Simulation summary

| crystal | symmetry | system | functional | remark | ¹⁷O principal hyperfine coupling constant (smallest in magnitude) [MHz] | principal component of A(¹⁷O) with the second-largest magnitude [MHz] | ¹⁷O HFC principal value Aii (greatest in magnitude) [MHz] | core-polarization contribution to the ¹⁷O isotropic hyperfine coupling constant [MHz] |
|---|---|---|---|---|---|---|---|---|
| α-quartz SiO2 | P3221 | C on O's site next to Ga on Si's site, charge -1, spin 1, about C1 symmetry, nucleus: O with 2 Si at 1.61 to 1.62 Å, 3.1 Å from the atom with the most spin | hybrid DFT (HSE06) | - | -1.35 | -1.46 | -5.62 | 0.91 |
| monoclinic HfO2 | P21/c | Cu on Hf's site, charge +1, spin 1, about C1 symmetry, nucleus: O with 2 Hf at 2.06 to 2.09 Å and 1 O at 2.30 Å, 2.71 Å from the atom with the most spin | hybrid DFT (HSE06) | a lower, rearranged state exists; the ground state is unsure | 33.7 | 34.9 | -138 | 49.5 |